Calculated properties

TiRuFeAl (space group F-43m, #216) | PET-OMat-S (machine-learned potential) | heat of formation -0.58 eV atom⁻¹
RbPtO6I (space group P312, #149), lattice fixed to that of KPtO6I | r²SCAN | elastic stiffness coefficient c33 74.88 GPa | elastic stiffness coefficient c44 26.62 GPa | νH 0.321 | longitudinal wave speed cL in a polycrystal 4.568 km/s | S-wave velocity of the polycrystalline material 2.344 km/s | Debye temperature derived from elastic moduli 313.2 K
C20H8N2S4 (space group P21/c, #14) | DD-RSH-CAM | calculated bandgap energy 3.63 eV
RuRh4Ni5 (space group P3m1, #156), (0001) in-plane biaxial strain of +2.25%, no out-of-plane cell relaxation | r²SCAN | mean nearest-neighbour distance 2.553 angstrom | shortest Ru–X distance (X in the first shell) 2.533 angstrom | maximum first-shell Ru–neighbour separation r_max 2.694 angstrom
Zr3Ir2RhGa3 (space group P-62m, #189) | GGA-PBEsol | heat of formation -0.88 eV atom⁻¹
KUCuS3 (space group Cmcm), +1% uniaxial strain along [001] | BEEF-vdW | total magnetic moment per atom 0.33 μ_B/atom
NbSTe (space group Cm, #8), P = 1.5 GPa | rVV10 (remark: doubtful: the average over energy may be far from the value at the Fermi level itself, and can even change the other way) | near-Fermi-level density of states (DOS, window half-width ≈ 0.4 eV) 0.727 states/eV per atom
indium β-alumina (InAl11O17), +2% (10-10) biaxial strain | PET-OMat-S (machine-learned potential) | volume per atom 11.3 Å3/atom
NiPtBi3 (space group P21/m, #11), P = 4 GPa | HSE | volume per atom 22.0 Å3/atom
KNbO3 (space group Pm-3m), -0.5% uniaxial strain along [001] | GGA-PBEsol | median energy of optical transitions 5.105 eV | E_strained − E_unstrained 0.422 meV atom⁻¹ | uniaxial stress σ (positive in tension) -1.999 GPa
PbGe3O8 (space group C2/m, #12), lattice fixed to that of SnGe3O8 | r²SCAN | mean nearest-neighbour distance 1.889 angstrom | mean distance d_avg of the 6 nearest atoms from the Pb site 2.096 angstrom
Ta4Mo2C3 (space group P3m1, #156) | GGA-PBEsol | bulk modulus B0 275 GPa